Calculated properties

a-InGaZnO4 at a low density of 5.24 g/cm³, In atom (bonded to 5 O; to 4 O without the defect; 3.94 Å from the defect) at an O vacancy holding one H (charge -1; as H on metal; the missing O was bonded to 1 In and 2 Zn; nearest metals In at 1.7 Å, Zn at 1.8 Å, Zn at 1.9 Å, Zn at 2.5 Å and Zn at 3.2 Å) by r²SCAN (remark: not checked against measurements; a learned potential made the glass; metals trap two of the electrons, and in HSE06 such forms are almost never as stable as charge +1; without the cell's charged background, about 0.2 eV higher per unit of positive charge; with the core hole its sign may differ) => ΔE_B(In 1s, initial state) with respect to the pristine-film In average -0.04 eV, initial-state In 1s core-level binding energy shift relative to the same atom in the defect-free structure -0.22 eV
a single Ir adatom on Ni(111) by r²SCAN+rVV10 (remark: this method missed its lab check on barriers) => activation energy for adatom hopping along the easiest direction 0.060 eV
PtF4 on the Si-terminated PtSi(011) surface (axes b < a < c) by r²SCAN+rVV10//rev-vdW-DF2 (remark: the same calculation in rev-vdW-DF2 missed its lab check on binding energies) => adsorption Gibbs free energy ΔG_ads(T, p) at T = 200 °C and p = 10 Pa, harmonic approximation -4.88 eV, adsorption Gibbs free energy ΔG_ads(T, p) at T = 300 °C and p = 10 Pa, harmonic approximation -4.62 eV, adsorption Gibbs free energy ΔG_ads(T, p) at T = 400 °C and p = 10 Pa, harmonic approximation -4.36 eV
surface-bound NO on the mixed N/Ti-terminated (100) plane of TiN, 1.07 nm² surface supercell by rev-vdW-DF2 (remark: not checked against measurements; the surface itself rearranges) => average binding energy per adsorbate at 13.0 per nm², with negative meaning bound -1.54 eV, average binding energy per adsorbate at 14.9 per nm², with negative meaning bound -1.43 eV
gaseous BMe2(AsH3), name: (arsine)dimethylboron by ωB97M-V//ωB97X-D3(BJ) (remark: not checked against measurements; the neutral has a lower form) => vertical IE 5.73 eV, AIE 5.26 eV, adiabatic electron affinity including structural rearrangement of the anion 3.53 eV
beta-Ga2O3 in C2/m, In on Ga's site, octahedral Ga site, neutral, 1e20 defects/cm³ by PBEsol (partly with r²SCAN force constants) + T-matrix and Boltzmann transport (remark: the same calculation in r2SCAN missed its lab check) => average phonon-defect scattering rate at 1.5 THz due to the mass difference only 0.25 ns⁻¹, average phonon-defect scattering rate at 2 THz due to the mass difference only 1.2 ns⁻¹, average phonon-defect scattering rate at 3 THz due to the mass difference only 12 ns⁻¹, average phonon-defect scattering rate at 4 THz due to the mass difference only 22 ns⁻¹, average phonon-defect scattering rate at 6 THz due to the mass difference only 10 ns⁻¹
Fe_6 on single-layer MoS2, best structure from the search, no reaction with the substrate by HSE06+D3(BJ)//r²SCAN+rVV10 (remark: the same calculation in r2SCAN+rVV10 missed its lab check; the program warned about an electronic state; its magnetic state differs between methods; the flat form isn't level) => binding energy per atom relative to isolated adatoms (positive = bound) 0.86 eV, average energy per atom needed to remove all atoms of the cluster from the surface to vacuum as free atoms 2.05 eV
uncovered (111) face of CoSi2 with a terminal silicon–cobalt–silicon trilayer, Sn atom (bonded to 4 N, and to Co and Si of the surface) of intact adsorbed Sn(NMe2)4, adsorbate coverage of 0.91 per nm² by RPBE ΔSCF on r²SCAN+rVV10 geometries (remark: its lab check passed, but had no case like this; partly dissociated, with a bond stretched by over 18%; its calibration, in a metal, may not carry over; at best metastable, as a reacted form is lower) => Sn 3d5/2 core-level binding energy relative to E_F (calibrated against one experimental peak) 486.04 eV
single Y atom on freestanding graphene with a double vacancy, activated state for permeation through the membrane by r²SCAN+rVV10 => d_⊥ from the sheet mid-plane 0.00 angstrom, q_Bader(Y) 1.93 e, Hirshfeld atomic spin moment, Y 0.08 Bohr magnetons, total spin magnetic moment 1 Bohr magnetons, shortest Y–C interatomic distance 2.14 angstrom, E_def of the sheet 4.71 eV
polar orthorhombic (Pca21) ZrO2 with Ge on 6.25% of the cation sites, (111) film at -1% biaxial strain, one quasi-random Zr30Ge2O64 cell by r²SCAN+rVV10 => effective coordination number (ECN) of Ge 5.4, mean interatomic distance from Ge to its bonded neighbors 1.905 angstrom, effective coordination number (ECN) of Zr 6.5, mean interatomic distance from Zr to its bonded neighbors 2.129 angstrom, effective coordination number (ECN) of O 3.2, mean interatomic distance from O to its bonded neighbors 2.109 angstrom
gaseous CoCp(NH3), name: ammine(cyclopentadienyl)cobalt by r²SCAN-D4//ωB97X-D3(BJ) (remark: not checked against measurements; a structure keeps a stray imaginary mode; the ion is at best metastable; a dipole-bound anion wouldn't show in this basis) => AEA (anion consists of loosely bound fragments) -0.39 eV
H2* dissociation to 2 H* on CH2CHCH2/Mo(110) at a coverage of 2.7 CH2CHCH2/nm², 1.12 nm² surface supercell by rev-vdW-DF2 (remark: this method missed its lab check on clean surfaces' barriers) => activation energy from the adsorbed reactant 0.01 eV, reverse barrier height, E_b,rev, from products at infinite separation on the surface 1.02 eV, apparent activation energy relative to the gas-phase reactant -0.40 eV, transition-state destabilization relative to the clean surface, both energies referenced to the gas (positive = less stable) -0.06 eV
amorphous oxide with a metal composition of In:Ga:Zn = 1:2:1, Ga atom (bonded to 5 O; 3.52 Å from the defect) at interstitial H (charge +1; as a hydroxyl; nearest metals Ga at 2.5 Å, Ga at 2.5 Å, In at 2.6 Å, Ga at 2.9 Å and Ga at 3.3 Å) by r²SCAN (remark: such values missed their lab check; a learned potential made the glass; the sign means little, as η is near 1) => ⁷¹Ga C_Q -9.9 MHz, quadrupolar asymmetry parameter η_Q 0.93
amorphous gallium zinc oxide with an atomic Ga:Zn ratio of 1:1, 36 Ga atoms, no defects, quench #1 by r²SCAN (remark: such values missed their lab check; a learned potential made the glass) => mean absolute ⁷¹Ga quadrupolar coupling constant C_Q over all sites 15.8 MHz, ⁷¹Ga QCC C_Q (mean magnitude over the 30 atoms with oxygen coordination number 4) 15.9 MHz, ⁷¹Ga QCC C_Q (mean magnitude over the 6 atoms with oxygen coordination number 5) 15.2 MHz
AlH(EtCp) adsorbed on Al/Ir-terminated IrAl(110) by rev-vdW-DF2 => Bader charge on the adsorbate (net) 0.29 e, ΔΦ_ads at an area of 1.02 nm² per adsorbate -0.84 eV, ω_max of the adsorbate (harmonic) 3059 cm^-1
gaseous SiHFI, name: fluoroiodosilyl radical by ωB97M-V without VV10//ωB97X-D3(BJ) (remark: not checked against measurements) => electronic contribution to the mean static polarizability 9.66 Å^3
m-hafnium(IV) oxide, Zr_{Hf}, charge -1, spin 1/2, about C1 symmetry, nucleus: Hf with 7 O at 2.07 to 2.25 Å, 3.32 Å from the atom with the most spin by PBEsol on HSE06 geometries (remark: hardly checked against measurements for such a metal; the orbital term is left out, and may be large; the isotropic part lacks core polarization) => A_iso(¹⁷⁷Hf) -6.67 MHz, dipolar ¹⁷⁷Hf hyperfine coupling constant T (A∥ = a_iso + 2T) 3.21 MHz
titanium monoaluminide (TiAl) in P4/mmm, no. 123, (111) surface, L10 structure, 16.2 Å slab, relaxed in the 1×1 cell, cut between atomic planes 2.31 Å apart, with Ti and Al outermost on both sides by r²SCAN (remark: r2SCAN probably overstates the clean faces' magnetism) => work function Φ 4.3 eV
wurtzite gallium mononitride, Be_{Ga}, lowest-energy structure taken separately for each charge by HSE (remark: not checked against measurements) => lowest principal value of the force dipole tensor at defect charge q = 0 (positive when it dilates the crystal) -5.7 eV, middle principal value of the elastic dipole tensor P_ij at q = 0 (positive = expands the crystal) -5.7 eV, maximum eigenvalue of the elastic dipole tensor P_ij for q = 0 (positive = expansive) -1.2 eV
isolated neutral Kr–I atom pair, zero of energy at infinitely separated atoms, lowest electronic state obtained by scalar-relativistic CCSD(T) (remark: not checked against measurements) => energy relative to the separated atoms at R = 2.6 Å 1.102 eV, energy relative to the separated atoms at R = 2.8 Å 0.535 eV, energy relative to the separated atoms at R = 3 Å 0.247 eV, energy relative to the separated atoms at R = 3.25 Å 0.078 eV, energy relative to the separated atoms at R = 3.5 Å 0.010 eV
atomic S adsorbed on β-Si3N4(0001) with 6.0 NH2 and 6.0 NH per nm², 0.67 adsorbates per nm² by RPBE-D3//r²SCAN+rVV10 (remark: not checked against measurements; at best metastable, as a reacted form is lower in r2SCAN+rVV10) => adsorbate binding energy E_b (more negative = stronger binding) -1.92 eV
AlN(10-10), with one OH on each top Al and one H on each top N, after adsorbing 1.1 HCl per nm², reaction HCl(g) → HCl(surface, split or whole), surface unit cell of 0.93 nm² by rev-vdW-DF2//r²SCAN+rVV10 (remark: not checked against measurements; the starting surface has a lower form) => mean ΔE_rxn from zero up to this coverage -0.70 eV
gas-phase reaction ZnH(NH2) → Zn + NH3 by ωB97M-V//PBE0-D3(BJ) (remark: not checked against measurements) => enthalpy change of the reaction at 298 K 2.0 kJ/mol, Gibbs energy change on reaction at 298 K and 1 bar -26 kJ/mol, Gibbs energy change on reaction at 500 K and 1 bar -44 kJ/mol, Gibbs energy change on reaction at 700 K and 1 bar -62 kJ/mol
fluorinated monoclinic HfO2(-111) surface at a F coverage of 18.3 nm⁻², reaction HfBr4* → Hf vacancy + HfBr4(g) at a top Hf atom (originally bonded to already come out onto the surface, 6.3 Å from its site, and has 6 F), rebuilt surface geometry, in-plane cell area 1.31 nm² by r²SCAN+rVV10 (remark: not checked against measurements; a state may be metastable; the surface has many rebuilt forms, and lower ones may exist; the surface is metastable, as it has a lower form) => etch product desorption energy 2.50 eV
bare W(110), Mo(CO)6 adsorbed on a full inhibitor layer of butyl(dimethylamino)dimethylsilane (bound by SiMe2(nBu)(NMe2) → SiC8H20N* + ½ H2; 2.0 per nm²), 1.48 nm² cell, gas at 10 Pa by transition-state theory on rev-vdW-DF2//r²SCAN+rVV10 (remark: not checked against measurements; it binds more strongly between the inhibitors; with estimated vibrations) => log10(equilibrium coverage) of the molecularly adsorbed species at 250 °C, as a fraction of sites and with reactions neglected -8.7
gas-phase reaction Ru(EtCp)(dmpd) + C6H5OH → Ru(OC6H5)(dmpd) + EtCpH, second reactant: a molecular model of a phenolic hydroxyl; surface modeled: an oxidised carbon mask, or a resist; EtCpH: 1-ethylcyclopentadiene, dmpd: 2,4-dimethylpentadienyl by ωB97M-V//ωB97X-D3(BJ) (remark: not checked against measurements; the saddle lies below the separated products) => Δ‡H at 298 K (singlet PES, referenced to separated reactants) 151.0 kJ/mol
borophosphosilicate glass with three B and two P to 14 Si (modelled as Si28B6P4O75), one Cl2 molecule, at one cell's bottleneck, in a ring of 11 Si, 2 B, 1 P and 14 O atoms, centred 1.82 Å from the nearest atom of the undisturbed glass, closest contact Cl to O 2.68 Å by r²SCAN on r²SCAN+rVV10 geometries (remark: not checked against measurements; the glass is a bond-switching model) => bottleneck energy of the easiest permeation path through the glass, relative to the permeant in vacuum 1.52 eV, energy barrier for diffusion along the easiest path through the glass (highest point minus lowest-energy site) 1.60 eV
CuAl2 in I4/mcm, interstitial Al, having pushed one Cu off its site by r²SCAN + defect scattering theory (remark: not checked against measurements; less reliable, as a host atom has left its site) => orientationally averaged specific residual resistivity (dilute limit) 5.47 μΩ cm per at.%, specific residual resistivity along the a axis (dilute limit) 5.99 μΩ cm per at.%, dilute-limit defect resistivity per at.% for current along c 4.43 μΩ cm per at.%
pristine bixbyite In2O3(111) surface, ligand transfer O* + TiF4 → O-TiF3* + F*, which hands F to a top In atom (originally bonded to 5 O), surface unit cell of 1.78 nm² by ωB97M-V//r²SCAN+rVV10 (remark: not checked against measurements; a higher saddle may lie on the way; the ligand ends on another atom) => energy barrier from the adsorbed state 0.49 eV, saddle-point energy relative to the separated reactants -1.45 eV, barrier height for the reverse reaction 0.12 eV
diffusion of the Si self-interstitial along the coincidence interface of tetragonal MoSi2(110) with N-terminated wurtzite AlN(000-1), matched at 4:9 surface cells, rotated by 0.1°, AlN strained by -2.8% and -3.1% by GGA-PBEsol (remark: the same calculation in r2SCAN missed its lab check; an idealized interface) => diffusion barrier along [-111] 1.34 eV, migration barrier in the plane, perpendicular to [-111] 1.34 eV, minimum migration barrier over directions, relative to the bulk value 0.92 eV, migration barrier in the easiest direction minus the bulk's, plus the segregation energy -4.45 eV
gaseous VS2, name: vanadium disulfide by binary-encounter-Bethe (BEB) theory on Hartree-Fock orbitals with an ωB97M-V threshold (remark: not checked against measurements; its ionization threshold is unsure; Hartree-Fock's electronic state may differ from DFT's) => total electron ionization (EI) cross-section maximum 10.7 Å², E(σ_max) for electron-impact ionization 64 eV
isolated neutral Cl–Bi atom pair, zero of energy at infinitely separated atoms, lowest electronic state obtained by scalar-relativistic MP2 (remark: not checked against measurements; lacks spin-orbit coupling, which matters here) => energy relative to the separated atoms at R = 1.6 Å 13.94 eV, energy relative to the separated atoms at R = 1.8 Å 3.810 eV, energy relative to the separated atoms at R = 2 Å -0.682 eV, energy relative to the separated atoms at R = 2.2 Å -2.445 eV